{"compound": "W(110) (clean surface)", "system": "reaction [C3H5O]* + MoCl5 → Cl* + [C3H5O]MoCl4 at a full inhibitor layer of acetone (bound by acetone → C3H5O* + ½ H2; 4.7 per nm²), 1.48 nm² cell", "method": "r2SCAN+rVV10", "remark": "not checked against measurements", "reaction energy with the products still adsorbed, referenced to the separated reactants [eV]": -2.02, "ΔE, separated reactants → separated products [eV]": -0.25}
{"compound": "bare Cu(111)", "system": "reaction C7H5O2* → C7H5O* + O* at a full inhibitor layer of benzoic acid (bound by PhCOOH → C7H5O2* + ½ H2; 5.4 per nm²), 1.48 nm² cell", "method": "r2SCAN+rVV10", "remark": "other bonds change too", "C–O separation at the saddle point for the bond that breaks [angstrom]": 1.97, "lower bound for the imaginary normal-mode frequency of the first-order saddle point [cm⁻¹]": 328, "zero-point correction to the energy barrier (ΔZPE‡) [eV]": -0.09}
{"compound": "clean (100)-oriented TiN surface", "system": "(cyclopentadienyl)indium adsorbed on a full inhibitor layer of aniline (bound by aniline → C6H6N* + ½ H2; 4.5 per nm²), less one molecule per cell,, 1.78 nm² cell", "method": "optB88-vdW//r2SCAN+rVV10", "remark": "not checked against measurements; its electronic state is in doubt", "adsorption energy for molecular (undissociated) adsorption, negative if favourable [eV]": -0.64}
{"compound": "a-SiO2 in the dried state (surface concentration of free OH: 1.4/nm²) with Si sites that are strained and exposed", "system": "reaction O-H* + Hf(MeCp)2Me(OMe) → O-Hf(MeCp)2Me* + MeOH (Hf(MeCp)2Me(OMe) = methoxo(methyl)bis(methylcyclopentadienyl)hafnium), 1.45 nm² cell", "method": "HSE06-D3(BJ)//r2SCAN+rVV10", "remark": "not checked against measurements; one patch of a glass that a learned potential made; the slab has a lower form", "ΔE, separated reactants → separated products [eV]": -1.12}